First-principles data

- AlBiO₆Sr₂ (space group P2₁/c, No. 14), tin on the aluminum site (Sn_Al), substitution level 1/4: DFT (r2SCAN) substitution energy 3.56 eV
- As₆Bi₂Sn₃ (space group Cm, No. 8), indium on the tin site (In_Sn) (site 1 of 3), substitution level 1/9: DFT (r2SCAN) (remark: doubtful: it includes the strain energy of another functional's geometry) substitution energy -0.29 eV
- BaPtSn₃ (space group I4mm, No. 107), gallium on the tin site (Ga_Sn) (8-fold site), substitution level 1/15: PET-MAD-S 1.6 (machine-learned potential) substitution energy -0.05 eV
- Si₂Sr (space group R3̄m, No. 166), barium on the strontium site (Ba_Sr), substitution level 1/8: hybrid DFT (HSE06) substitution energy 0.14 eV
- NbW3Mo2C3 (space group P3m1), V substituting for Nb, 1 in 4: DFT (r2SCAN) substitution energy 0.07 eV
- rutile O₂Sn (space group P4₂/mnm, No. 136), zinc on the tin site (Zn_Sn), substitution level 1/8: MACE-MPA-0 (machine-learned potential) substitution energy 4.09 eV
- AlC₂Nb₄Sn (space group P6̄m2, No. 187), boron on the carbon site (B_C), substitution level 1/8: PET-OMat-S (machine-learned potential) substitution energy 0.14 eV
- Au₂BiIn (space group Pmmn, No. 59), lead on the indium site (Pb_In), substitution level 1/8: hybrid DFT (HSE06) substitution energy 0.41 eV
- In₈IrLa₂ (space group Cmmm, No. 65), hafnium on the lanthanum site (Hf_La), substitution level 1/6: DFT (PBEsol) substitution energy 1.83 eV
- Cd₆Se₅Te (space group Pm, No. 6), gallium on the cadmium site (Ga_Cd) (site 5 of 6), substitution level 1/12: DFT (r2SCAN) substitution energy 1.06 eV
- Si₃Y (space group I4/mmm, No. 139), indium on the yttrium site (In_Y) (17-fold site), substitution level 1/8: DFT (PBEsol) (remark: doubtful) substitution energy 3.11 eV
- Ba₂IrO₄ (space group I4/mmm, No. 139), tin on the iridium site (Sn_Ir), substitution level 1/5: hybrid DFT (HSE06) substitution energy -3.70 eV
- BaZn₂ (space group Imma, No. 74), calcium on the barium site (Ca_Ba), substitution level 1/8: DFT (r2SCAN) substitution energy -0.08 eV
- Ge₃Ni₄SiY₂ (space group P4̄m2, No. 115), platinum on the nickel site (Pt_Ni) (site 2 of 3), substitution level 1/16: PET-OMat-S (machine-learned potential) substitution energy -0.56 eV
- Si₂Ta (space group P3₂12, No. 153), copper on the silicon site (Cu_Si), substitution level 1/18: r2SCAN+D3(BJ) substitution energy 0.97 eV
- CaSn3S4 (space group Cmmm), As substituting for S (next to 2 Ca and 4 Sn), 1 in 16: SevenNet-l3i5 (machine-learned potential) (remark: doubtful: the cells may differ in a second way, such as a distortion that only some of them made, so their differences needn't come from the stated change) substitution energy 0.97 eV